Calculated properties

We ran DD-r2SCAN on Si_Hf in monoclinic HfO₂ (No. 14) (spin-polarized, total moment 1 μB at charge state -1 and 0 μB at charge state -2) (remark: the host also self-traps holes; such values missed their lab check) and found that its vertical emission energy for radiative hole capture at charge state -2 is 4.37 eV.